DFT results

aqueous cleavage of the Sn-O bond of Sn(CH3)(OH)2-OSn(OH)2CH3 (a cluster model of a tin-oxo resist) by water (helped by NH3), 3 further explicit waters, etchant at 1 mol/L, hydrolysis / B3LYP-D4/C-PCM (remark: this method missed its lab check; rough, as its top isn't a saddle; the metal has fewer neighbors than in many solids, so may react far more easily than its film; the metal may hold too few waters; ωB97M-V's barriers on metals are below measured ones; forms with a further bridge, which can be much lower, were left out) / ΔG(lower → upper point) at T = 25 °C using the barrier-determining pair from ωB97M-V: 23.2 kJ mol⁻¹
H transfer from adsorbed N(CH₃)₂ to the Si/Ti-terminated C54-TiSi₂(131) surface (unit cell with a < b < c) to give CH₃NCH₂* and H* / harmonic transition-state theory on rev-vdW-DF2 (remark: this method missed its lab check on barriers) / base-10 logarithm of the forward reaction rate constant in s⁻¹ at 200 °C: 1.3 / base-10 logarithm of the forward reaction rate constant in s⁻¹ at 300 °C: 3.1 / base-10 logarithm of the forward reaction rate constant in s⁻¹ at 400 °C: 4.3 / log10 k_b (s⁻¹ per site, unit coverages) at 300 °C: 4.0
single V atom on freestanding pristine monolayer 1T-HfSe₂, where it lands, in a periodic sheet of 48 atoms / r²SCAN+rVV10 (remark: the spin state depends on the k-mesh) / HOMO energy relative to the vacuum level on the atom's side: -4.75 eV / absolute LUMO level on the vacuum scale, atom side: -4.65 eV
monoclinic (P21/c) ZrO2 with Y on 6.25% of the cation sites, Gd on 6.25% of the cation sites and compensating vacancies on 3.12% of the O sites, stress-free, one quasi-random Zr28Y2Gd2O62 cell / HSE06 (remark: not checked against measurements; 4f levels left out) / calculated band gap (counting any defect levels): 5.16 eV
single Ir atom on unsupported pristine monolayer hexagonal BN at 4% equibiaxial tensile strain / rev-vdW-DF2 on r²SCAN+rVV10 geometries (remark: not checked against measurements) / penetration barrier through the sheet from the landing site: 3.55 eV
amorphous Ga-Zn oxide (Ga:Zn = 5:1), O vacancy (charge +1; the missing O was bonded to 3 Ga; nearest metals Ga at 1.8 Å, Ga at 1.9 Å, Ga at 2.9 Å, Zn at 3.7 Å and Ga at 3.7 Å) / r²SCAN (remark: not checked against measurements; a learned potential made the glass; this form is never the stable one in HSE06) / standard deviation σ of the entire In, Ga and H hyperfine pattern in ESR: 124.3 mT / standard deviation of the full EPR spectrum due to In, Ga and H hyperfine splittings excluding the largest-contributing nucleus: 13.1 mT / participation ratio P of the spin distribution (~170-atom cell, whole cell = 1): 0.026
GaN, layered hexagonal, buckling suppressed by constraint, La dopant on 33.3% of cation sites, clamped to the wurtzite phase's (0001) plane at +1% biaxial strain, one quasi-random Ga32La16N48 cell / HSE06 on r²SCAN+rVV10 geometries (remark: not checked against measurements) / anion-aligned VBM shift from the wurtzite film: 0.29 eV / conduction-band edge referenced to that of the wurtzite film, with anion-site alignment: -0.13 eV
WS₂ (tungsten sulfide), sulfur recoil atom, 2H polytype, bonded to 3 W, 150-atom cell at 0 K, at r2SCAN+rVV10's lattice, kicked about 3° off the line of one of its bonds, away from that neighbour, 98° from pointing at a bonded neighbour, 133° from the c axis, on a line that passes 0.3 Å from the S atom 4.8 Å ahead, one trajectory after a recoil of 9.95 eV / HSE06 on r²SCAN geometries (remark: not checked against measurements) / excess potential energy ΔE_pot over the pristine lattice at the trajectory's highest-energy snapshot: 9.51 eV
VSi₂ (vanadium silicide) [P6₂22, hexagonal], 0.2 at.% excess V / PBEsol + transition-state theory with r²SCAN vibrations (remark: the same calculation in r2SCAN missed its lab check on diffusion in compounds; leaves out a mechanism that could be faster; a lower path may exist) / activation energy for net-transport (non-tracer) diffusion of whole formula units in the basal plane at 300 °C: 5.52 eV / log10[D_f.u. (cm² s⁻¹)] for net mass transport, not tracer diffusion, at 100 °C, ⊥ c: -75.0 / log10[D_f.u. (cm² s⁻¹)] for net mass transport, not tracer diffusion, at 300 °C, ⊥ c: -49.0 / log10[D_f.u. (cm² s⁻¹)] for net mass transport, not tracer diffusion, at 400 °C, ⊥ c: -41.8
the aqueous cleavage of the Si-N bond of Si(OH)3-NH2 (a cluster model of silicon nitride) by water (helped by H2PO4⁻), 3 further explicit waters, etchant at 1 mol/L, an alternative to the lowest path found, associative path / ωB97M-V/C-PCM//B3LYP-D4 (remark: this method missed its lab check; ωB97M-V's Si-N barriers are far below those from measured etch rates) / Gibbs free energy barrier at 25 °C (largest rise from the reactants or any preceding minimum): 69.8 kJ mol⁻¹
1T-HfS₂, Ta in an interstitial position, with the pure elements as reservoirs / r²SCAN+rVV10 with HSE06 band edges (remark: a lower state may be missing; not checked against measurements) / E_form (E_F at midgap): -0.61 eV / most stable charge state with the Fermi level at midgap: 3 e
hydroxylated α-Al2O3(0001), with 15.3 bridging OH per nm², Hf atom (bonded to 4 O, and to O of the surface) of intact adsorbed Hf(OEt)4, coverage 0.73 per nm² / PBEsol ΔSCF on r²SCAN+rVV10 geometries (remark: not checked against measurements; less sure for a transition metal in a compound) / core-level Hf 4f7/2 binding-energy shift (relative to Hf bonded to 4 O in gaseous Hf(OEt)4): -0.50 eV
La_i in amorphous Si₃N₄, mean over cells' lowest sites / DD-PBE0 on r²SCAN geometries (remark: not checked against measurements; a learned potential made the glass; the guest binds to a flaw of the glass in some cells; a charge between them is left out, as it didn't stay on the guest) / (+1/+3) CTL above the VBM: 1.89 eV
substrate-free HfO₂ film with a thickness of 12 cation layers, cut parallel to the (011) plane of the polar Pca21 crystal, polar axis c, 1×2 cell, with 1 × (O²⁻ added on the positive face and O²⁻ taken off on the negative face) per 74 Å² cell / r²SCAN+rVV10 (remark: not checked against measurements; the k-mesh can miss a band edge) / ionization energy (IE) of the surface toward which the polarization points: 5.78 eV / ionisation energy at the polarisation's negative face: 5.80 eV / electron affinity (positive polarization face): 2.21 eV / EA (negative polar face): 2.22 eV / calculated band gap (counting any surface states): 3.57 eV
Si–N bond rupture upon H₃PO₄ attack on the silicon nitride model compound Si(NHSiH₃)₂(NH₂)-NH₂ in aqueous media, 3 further explicit waters, etchant at 1 mol/L, an alternative to the lowest path found, associative path / ωB97M-V/C-PCM//B3LYP-D4 (remark: this method missed its lab check; rough, as a constrained structure stands in for a saddle; ωB97M-V's Si-N barriers are far below those from measured etch rates) / Gibbs free energy barrier at 25 °C (largest rise from the reactants or any preceding minimum): 36.9 kJ mol⁻¹
Si on Hf's site in a stack of amorphous HfO₂ between Pt(111) electrodes, 3.2 Å from the electrode's outer plane at interface 1, in the amorphous HfO2, at a site bonded to 6 O, 9.9×10¹³ per cm² / HSE06 (remark: one site in one model; run without spin; a hybrid's energy for a metal is a doubtful reference; not checked against measurements) / defect formation energy (DFE) at the electrode E_F for Si and Hf(hcp) reservoirs: 2.68 eV
an isolated pair of neutral Ir and Pt atoms, lowest electronic state found, head-on collision, by centre-of-mass energy / scalar-relativistic PBE0 (remark: not checked against measurements; lacks spin-orbit coupling, which matters here) / minimum approach distance at an energy of 1 eV: 1.850 angstrom / minimum approach distance at an energy of 3 eV: 1.788 angstrom / minimum approach distance at an energy of 10 eV: 1.656 angstrom / minimum approach distance at an energy of 30 eV: 1.475 angstrom / minimum approach distance at an energy of 100 eV: 1.236 angstrom / minimum approach distance at an energy of 300 eV: 1.011 angstrom
the reaction SiO* → O* + Si* on Ru/Si-terminated CsCl-type RuSi(110) / RPBE//rev-vdW-DF2 / apparent activation energy relative to the gas-phase reactant: -0.41 eV
SiC [P6₃mc, hexagonal], 4H polytype, in shear on (10-10) along [-12-10], other stresses relaxed / r²SCAN / modulus of rigidity at low strain: 210 GPa
overall reaction MoCl₄(g) + 2 CH₃CH(CH₃)OH(g) → Mo(s) + 2 CH₃C(CH₃)O(g) + 4 HCl(g) / RPBE//rev-vdW-DF2 (remark: this method missed its lab check, putting depositions too far uphill) / ΔE_rxn (electronic): 1.87 eV / Gibbs free energy of reaction at 200 °C and 1 bar partial pressure of each gas: -0.59 eV / Gibbs free energy of reaction at 300 °C and 1 bar partial pressure of each gas: -1.00 eV / Gibbs free energy of reaction at 400 °C and 1 bar partial pressure of each gas: -1.42 eV
MgO (magnesium oxide), O interstitial, in its lowest form at each charge / DD-r²SCAN (remark: the supercell may bias an open shell's anisotropy; not checked against measurements) / lowest eigenvalue of the elastic dipole tensor in charge state +1, with the Fermi level at the VBM (positive for lattice expansion): 11.1 eV / intermediate principal component of the defect elastic dipole in charge state +1, Fermi energy at the valence-band maximum, positive for a defect that expands the host: 14.4 eV / maximum eigenvalue of the elastic dipole tensor P_ij for q = +1 and E_F = E_VBM (positive = expansive): 18.9 eV
helium–lanthanum neutral-atom pair in isolation, lowest electronic state found, spin-unrestricted / scalar-relativistic ωB97M-V (remark: unlike r2SCAN's) / N_α − N_β at R = 0.1 Å: 3 / N_α − N_β at R = 0.15 Å: 1 / N_α − N_β at R = 0.2 Å: 1 / N_α − N_β at R = 0.3 Å: 1 / N_α − N_β at R = 0.5 Å: 1 / N_α − N_β at R = 0.6 Å: 1
reaction Ni(Me-amd)* → Ni* + Me-amd* on Al/Ni-terminated NiAl(110) precovered with 5.3 Al(CH3) per nm², 0.94 nm² cell, Me-amd: N,N'-dimethylacetamidinate / optB88-vdW//rev-vdW-DF2 (remark: the same calculation in rev-vdW-DF2 missed its lab check on clean surfaces' barriers; the saddle has no imaginary mode on a rigid slab) / E_TS(covered) − E_TS(clean), both relative to the gas phase: 0.36 eV
bare Si(100), with buckled dimers (p(2×2)), reaction AlMe3 → AlMe2* + Me* (dissociative adsorption), 1.18 nm² cell / r²SCAN+rVV10 (remark: its k-points omit Γ, so the gap may be too wide) / highest occupied level of the slab relative to the vacuum level before the reaction: -5.35 eV / E_LUMO − E_vac of the slab before reaction: -4.90 eV
GaAs (F-43m) with Ge replacing 1.56% of the As atoms (3.4×10²⁰ cm⁻³), periodic array of neutral dopants, at the undoped r2SCAN lattice, no spin-orbit coupling / LAK on r²SCAN geometries (remark: not checked against measurements) / change in VBM energy due to doping, with the host atom cores as reference: 0.087 eV / remaining spectral weight at the top of the valence band: 91 % / Ge share of the VB edge: 5.1 % / shift of the conduction band minimum on doping, referenced to the host atomic cores: 0.033 eV / fraction of spectral weight preserved at the conduction band edge: 98 % / proportion of the CBM wavefunction residing on Ge: 0.4 %
Ru(0001) (clean surface), reaction [C4H9S]* + Ru(cymene)(chd) → [C4H9S]Ru(cymene)* + chd (Ru(cymene)(chd) = (1,3-cyclohexadiene)(p-cymene)ruthenium) at a full inhibitor layer of butanethiol (bound by BuSH → C4H9S* + ½ H2; 5.7 per nm²), 1.57 nm² cell / r²SCAN+rVV10 (remark: not checked against measurements; from a constrained structure, not a true saddle) / saddle-point energy relative to the isolated reactants: 7.39 eV / activation energy from the adsorbed state: 8.06 eV
MoCl₂Br₂⁻ + Cl dissociation channel of electron attachment to an isolated MoCl₃Br₂ molecule / CCSD(T)//ωB97X-D3(BJ) (remark: not checked against measurements; some of this molecule's thresholds have a large triples correction) / thermochemical reaction threshold ΔE(0 K): -1.02 eV
BN [F4̄3m, cubic], in shear on (111) along [1-10], other stresses relaxed / r²SCAN / modulus of rigidity at low strain: 361 GPa
a free-standing (011) film of 8 cation layers cut from monoclinic (P21/c) Hf0.5Zr0.5O2, Hf and Zr in alternate planes, 2×1 cell, bare / r²SCAN+rVV10 (remark: not checked against measurements) / γ_surf (mean of both faces): 1.89 J m-2 / E_rel (reference: bulk monoclinic P21/c): 553.7 meV per cation / magnitude of the vacuum-level step across the film: 0.00 eV
polar orthorhombic Hf₀.₅Zr₀.₅O₂ with Ge substituting for 3.12% of the cations, stress-free, one quasi-random Zr16Hf15GeO64 cell, single domain, axis 1 the long one and 3 along the polarization as counted from fluorite / HSE06 (remark: not checked against measurements) / C11: 327 GPa / C22: 401 GPa / C33: 402 GPa / C23: 132 GPa / C13: 93 GPa / C12: 124 GPa
α-cristobalite SiO2(101) with 4.9 single silanols per nm², C atom (in a molecule with no bond to the surface; bonded to 2 H, N and C; one of 4 alike) of intact adsorbed SiH2(NEt2)2, coverage 0.61 per nm² / r²SCAN on r²SCAN+rVV10 geometries / net Bader charge of the carbon atom in the ground state: 0.37 e / net Bader charge of the core-ionized carbon atom, core-hole charge included: -0.75 e / Bader electrons gained by the adsorbate upon core-hole creation (overestimates the charge transfer): 0.06 / range of initial-state C 1s core-level shifts among like atoms (max − min): 0.25 eV
H_i in a-In-Ga-Zn-O (In:Ga:Zn = 1:3:2), 168-atom sample no. 7 / HSE06 + transition-state theory with r²SCAN prefactors (remark: a learned potential made the glass; the activation energy is too high, to judge by measurements) / base-10 logarithm of the defect diffusivity in cm²/s at 100 °C, Fermi energy at the conduction band edge, with trapping at charge -1: -16.2 / base-10 logarithm of the defect diffusivity in cm²/s at 200 °C, Fermi energy at the conduction band edge, with trapping at charge -1: -13.1 / base-10 logarithm of the defect diffusivity in cm²/s at 300 °C, Fermi energy at the conduction band edge, with trapping at charge -1: -11.2 / base-10 logarithm of the defect diffusivity in cm²/s at 400 °C, Fermi energy at the conduction band edge, with trapping at charge -1: -9.8